Computed values

We ran r2SCANh on Ca16AuTi15O48 [P-1] and found that its E_f is -3.33 eV atom⁻¹.